According to HISS, the SrO$_{2}$ (100) surface (No. 71) (10.5 Å thick layer) has a computed lowest direct band-gap energy E$_{dir}$ of 4.078 eV.

According to HSE06, the ordered Si$_{0.5}$Ge$_{0.5}$ (100) surface (No. 5) (H-capped slab of thickness 7.9 Å) has a computed lowest direct band-gap energy E$_{dir}$ of 2.758 eV.

At the HSEsol level, NaZnAsO4 (I-4) shows a computed lowest direct band-gap energy E$_{dir}$ of 5.029 eV.

According to PBEsol, Ba$_{3}$Sc$_{2}$Bi$_{4}$ (No. 12) has a computed lowest direct band-gap energy E$_{dir}$ of 0.339 eV.